Calculated properties

We ran r2SCAN on Mg on Zn's site next to a vacancy of O in InGaZnO4 (space group P2/m) (with its cations ordered, on the O site with 3 In + 1 Zn neighbours at a mean 2.12 Å, net spin 0 μB at charge +2 and 1 μB at charge +1) (remark: one charge is never the lowest (negative U); the pair isn't bound at some charges) and found that its generalised configuration coordinate offset ΔQ between the +2 and +1 charge states is 5.92 amu^½ Å and its maximum ionic displacement between the +2 and +1 charge states is 0.45 Å.
We ran transition-state theory on HSE06-D3(BJ)//r2SCAN+rVV10 with a CCSD(T) cluster correction on the etch step (*O)2SiF2 + COF2(g) → (*O)SiF3 + *OCOF (COF2 breaking the Si-O back bond; once the site has reacted with 1 HF) on (101) surface of α-cristobalite SiO$_{2}$ with a single-silanol density of 4.9 nm⁻² (supercell cross-section 1.63 nm²) (remark: r2SCAN+rVV10 missed its lab check on barriers) and found that its log10 of the reaction rate per free site in s⁻¹ from the gas phase at 1 Torr and 25 °C is -32.0, its log10 of the reaction rate per free site in s⁻¹ from the gas phase at 1 Torr and 250 °C is -18.2, its log10 of the reaction rate per free site in s⁻¹ from the gas phase at 1 Torr and 600 °C is -10.6, its log₁₀ of the surface reaction rate constant k (s⁻¹) from the adsorbed state at 25 °C is -26.8, its log₁₀ of the surface reaction rate constant k (s⁻¹) from the adsorbed state at 250 °C is -10.5 and its log₁₀ of the surface reaction rate constant k (s⁻¹) from the adsorbed state at 600 °C is -1.8.